First-principles data

* Hg2Ag4CaSr5 in C2/m: DFT (r2SCAN) average Hg-site bond length (8 nearest neighbors) 3.370 Å